[r2SCAN+D4, at 0 K, by one route] MoO3·H2O (P21): spontaneous electric polarisation (P_s) = 36.0 μC/cm²
[r2SCAN+rVV10] hexagonal LiLuI3 (P6322): crystallographic density D_x = 5.81 g/cm³, energy above the convex hull of competing phases = 114 meV per atom, atomisation energy per atom = 3.37 eV per atom, electronic DOS g(E_F) = 0.31 per eV per atom
[rev-vdW-DF2] rhombohedral Sb2PoSe2 (R-3m): crystallographic density D_x = 6.85 g/cm³, energy above the convex hull of competing phases = 71 meV per atom, electronic DOS g(E_F) = 0.01 per eV per atom
[GGA-PBE] ZrAsS (P4/nmm): crystallographic density D_x = 5.93 g/cm³, energy above the convex hull of competing phases = 88 meV per atom, atomisation energy per atom = 5.20 eV per atom, electronic DOS g(E_F) = 0.44 per eV per atom
[r²SCAN] tetragonal TaBeB (I41md): E_form = -0.73 eV per atom
[r2SCAN+rVV10] NASICON-type CsZr2(PO4)3: pressure coefficient of the mean refractive index = 1.07 10⁻³ per GPa, max. stress optical coefficient (SOC) = 5.9 per TPa, largest longitudinal-mode acousto-optic figure of merit = 0.42 10⁻¹⁵ s³/kg, maximum n⁷p²/(ρv) for Brillouin scattering = 21.1 10⁻⁹ m² s/kg
[isotropic Eliashberg theory in PBEsol] rhombohedral Tc2Pt (R-3m): isotropic Eliashberg T_c = 0.2 K
[r²SCAN] Li4Mg2Pt3Ge3 (P3m1): net magnetization = 0.00 μB/atom
[r²SCAN] orthorhombic CaSc2NiC4 (Immm): E_form = -0.27 eV per atom
[r²SCAN] rhombohedral KHf3N4 (R-3m): crystallographic density D_x = 9.87 g/cm³, energy above the convex hull of competing phases = 19 meV per atom, atomisation energy per atom = 6.55 eV per atom, electronic DOS g(E_F) = 0.15 per eV per atom
[HSE] tetragonal ordered In0.25Al0.75Sb (I-42m): calculated minimum direct energy gap = 1.78 eV, calculated band gap with SOC = 1.40 eV
[r2SCAN, initial state alone] monoclinic Cd2O(SO4) (C2/m), element: O: average O 1s binding energy in the initial-state approximation = 527.23 eV, largest initial-state O 1s core-level shift between any two sites = 0.85 eV